Computed values

LAK on r2SCAN geometries run on glassy InGaZnO4, O atom (bonded to 1 In and 3 Zn; 3.01 Å from the defect) at an O vacancy holding two H (charge +2; as one H on metal and a hydroxyl; the missing O was bonded to 3 In and 1 Ga; nearest metals In at 2.1 Å, In at 2.2 Å, Ga at 2.3 Å, In at 2.4 Å and Ga at 3.4 Å) (remark: such values missed their lab check; a learned potential made the glass) finished: electric quadrupole coupling constant C_Q of the O-17 nucleus = 0.96 MHz